Computed values

compound  symmetry  method  remark  E_mix (ref. SnGe3O8 and SnHf3O8, both P2) [meV/atom]
Ge2HfO8Sn  P2  r2SCAN+rVV10  doubtful: it includes the strain energy of another functional's geometry  41.81